{"compound": "EuRh2As2", "space_group": "I4/mmm", "method": "r²SCAN", "ρ_calc [g/cm3]": 8.83, "energy relative to the most stable decomposition products [meV atom⁻¹]": -31, "energy of cohesion [eV atom⁻¹]": 4.68, "total density of states (TDOS) at EF [per eV per atom]": 0.55}
{"compound": "Hf2ON2", "space_group": "P-3m1, No. 164", "method": "r²SCAN", "ρ_calc [g/cm3]": 11.24, "energy relative to the most stable decomposition products [meV atom⁻¹]": 165, "energy of cohesion [eV atom⁻¹]": 7.33}
{"compound": "K2HfS3", "space_group": "Cmc2_1, No. 36", "method": "r²SCAN", "ρ_calc [g/cm3]": 3.39, "energy relative to the most stable decomposition products [meV atom⁻¹]": 6, "energy of cohesion [eV atom⁻¹]": 4.55}
{"compound": "RbAgF3", "space_group": "I4/mcm, No. 140", "method": "r²SCAN", "ρ_calc [g/cm3]": 5.03, "energy of cohesion [eV atom⁻¹]": 3.32, "total density of states (TDOS) at EF [per eV per atom]": 0.223}
{"compound": "rocksalt LaTe", "method": "vdW-DF3-opt2", "ρ_calc [g/cm3]": 6.64, "energy relative to the most stable decomposition products [meV atom⁻¹]": -103, "total density of states (TDOS) at EF [per eV per atom]": 0.75, "lab value": "density 6.68 g/cm³ (cubic, theoretical density)"}
{"compound": "K2SnBr6", "space_group": "P2_1/c, No. 14", "method": "r²SCAN", "ρ_calc [g/cm3]": 3.70, "energy relative to the most stable decomposition products [meV atom⁻¹]": -53, "energy of cohesion [eV atom⁻¹]": 2.80, "lab value": "K2SnBr6 (phase not stated): density 3.783 g/cm³"}
{"compound": "FrTlY2Te4", "space_group": "P2/m, No. 10", "method": "r²SCAN+rVV10", "ρ_calc [g/cm3]": 6.15, "energy relative to the most stable decomposition products [meV atom⁻¹]": 47}
{"compound": "Sc4B5C3", "space_group": "Pmm2, No. 25", "method": "GGA-PBE", "ρ_calc [g/cm3]": 4.06, "energy of cohesion [eV atom⁻¹]": 6.62, "total density of states (TDOS) at EF [per eV per atom]": 0.15}
{"compound": "RbErO2", "space_group": "R-3m", "method": "r²SCAN", "ρ_calc [g/cm3]": 7.12, "energy relative to the most stable decomposition products [meV atom⁻¹]": -108}
{"compound": "ZrPtGa", "space_group": "Pnma, No. 62", "method": "r²SCAN", "ρ_calc [g/cm3]": 11.20, "energy relative to the most stable decomposition products [meV atom⁻¹]": 42, "energy of cohesion [eV atom⁻¹]": 5.78, "total density of states (TDOS) at EF [per eV per atom]": 0.52}
{"compound": "NbSb2", "space_group": "C2/m, No. 12", "method": "GGA-PBE", "ρ_calc [g/cm3]": 8.07, "energy relative to the most stable decomposition products [meV atom⁻¹]": -85, "energy of cohesion [eV atom⁻¹]": 4.39, "total density of states (TDOS) at EF [per eV per atom]": 0.15, "lab value": "density 8.22 g/cm³ (monoclinic)"}
{"compound": "TaI4Br", "space_group": "Cc, No. 9", "method": "r²SCAN+D4", "ρ_calc [g/cm3]": 4.95, "energy relative to the most stable decomposition products [meV atom⁻¹]": 39}